Within PET-OMat-S (machine-learned potential), rhombohedral MoLu₆O₁₂ (#148) is found to have a shear modulus (VRH average) of 70.82 GPa, a polycrystalline Young's modulus (Hill) of 184.0 GPa, a C11 of 239.3 GPa, a C12 of 119.3 GPa, a C13 of 94.71 GPa and a C33 of 278.2 GPa.
Within MACE-MPA-0 (machine-learned potential), GaAg₂Co₂Sb (#187) is found to have a shear modulus (VRH average) of 31.01 GPa, a polycrystalline Young's modulus (Hill) of 85.08 GPa, a C11 of 168.7 GPa, a C12 of 84.30 GPa, a C13 of 81.99 GPa and a C33 of 160.2 GPa.
Sc₂GeTe (#122) was studied in PET-OMat-S (machine-learned potential), where its shear modulus (VRH average) equals 4.90 GPa, its polycrystalline Young's modulus (Hill) equals 14.18 GPa, its C11 equals 44.86 GPa, its C12 equals 41.77 GPa, its C13 equals 40.62 GPa and its C33 equals 58.38 GPa.
BiScBa₂O₆ (#225) was studied in MACE-MPA-0 (machine-learned potential), where its shear modulus (VRH average) equals 73.87 GPa, its polycrystalline Young's modulus (Hill) equals 182.9 GPa, its C11 equals 226.3 GPa, its C12 equals 61.45 GPa, its C44 equals 68.65 GPa and its Poisson's ratio (Voigt–Reuss–Hill average) equals 0.238.
PbAg₂BeSe₄ (#82) was studied in MACE-MPA-0 (machine-learned potential), where its shear modulus (VRH average) equals 11.93 GPa, its polycrystalline Young's modulus (Hill) equals 33.08 GPa, its C11 equals 58.33 GPa, its C12 equals 45.51 GPa, its C13 equals 42.78 GPa and its C33 equals 57.73 GPa.
U2Cu4Bi5 (I4/mmm) was studied in PET-OMat-S (machine-learned potential) (remark: not the ground state), where its shear modulus (VRH average) equals 22.37 GPa, its polycrystalline Young's modulus (Hill) equals 60.02 GPa, its C11 equals 96.04 GPa, its C12 equals 50.21 GPa, its C13 equals 47.56 GPa and its C33 equals 87.19 GPa.
BiSn₂Ag₁₂As (#139) was studied in MACE-MPA-0 (machine-learned potential), where its shear modulus (VRH average) equals 15.07 GPa, its polycrystalline Young's modulus (Hill) equals 42.14 GPa, its C11 equals 88.85 GPa, its C12 equals 54.77 GPa, its C13 equals 62.45 GPa and its C33 equals 83.38 GPa.
Within MACE-MPA-0 (machine-learned potential), Ti2FeCu (P4/mmm) is found to have a shear modulus (VRH average) of 43.22 GPa, a polycrystalline Young's modulus (Hill) of 116.7 GPa, a C11 of 184.3 GPa, a C12 of 104.5 GPa, a C13 of 111.1 GPa and a C33 of 150.9 GPa.